compound, space group, case, functional, remark, apparent Hall density at T = 295 K based on the magnitude of the average RH [×10²² cm⁻³], μH/λ at 295 K (mean free path λ in nm) [cm²/Vs]
rhombohedral TlMo6Se8, R-3, r²SCAN geometry, r²SCAN + Boltzmann transport with a constant mean free path, this method missed its lab check, 1.14, 1.13